Formula, System, Theory, Remark, "E_seg(9→3), inter-row site, negative = favourable [eV]"
clean Si(001)-2×1, "neutral S atom on Si's site, 2.36 nm² cell", RPBE//r2SCAN+rVV10, "r2SCAN+rVV10 missed its lab check; includes a rearrangement of the surface; its electronic state is in doubt; the reference's carrier lies at the surface, so it depends on that one's depth", -0.24